DFT results

Q: What does HSE06 give for a neutral vacant ruthenium site (Va<sub>Ru</sub>) in RuIr<sub>3</sub> in Pm-3m (supercell size: 32 atoms, chemical potential limit: Ru-rich) (remark: doubtful: it includes the strain energy of another functional's geometry)?
A: The formation energy is 1.94 eV.

Task: estimate the BEEF-vdW result for a neutral vacant ruthenium site (Va<sub>Ru</sub>) in RuOsTe<sub>4</sub> in P2/m (relative to the pure elements, supercell of 24 atoms) (remark: doubtful: it includes the strain energy of another functional's geometry).
Answer: formation energy 1.65 eV